First-principles data

1. GeAsSe (space group Pnna), Cl-on-Se substitution (ClSe): r2SCAN+rVV10 minimum Cl–Ge interatomic distance in charge state +1 2.34 Å, off-center displacement of Cl (charge state +1) 0.24 Å, minimum Cl–Ge interatomic distance in charge state 0 2.30 Å, off-center displacement of Cl (charge state 0) 0.46 Å, minimum Cl–Ge interatomic distance in charge state -1 2.20 Å, off-center displacement of Cl (charge state -1) 0.14 Å
2. α-GeSe, Cl interstitial (Cl$_{\mathrm{i}}$): DD-RSH-CAM (remark: the guest may have taken a host atom's site; this charge state isn't settled) minimum Cl–Ge interatomic distance in charge state +3 2.46 Å, minimum Cl–Ge interatomic distance in charge state +1 2.44 Å, minimum Cl–Ge interatomic distance in charge state 0 2.40 Å